According to DFT-r2SCAN, Zn<sub>5</sub>I<sub>2</sub>O<sub>12</sub> (zinc orthoperiodate) (space group Pn-3, No. 201) has an energy of formation of -1.0 eV/atom.
At the DFT-r2SCAN level, AgAuO<sub>2</sub> (space group P2<sub>1</sub>/c, No. 14) shows a computed band gap of 0.8 eV.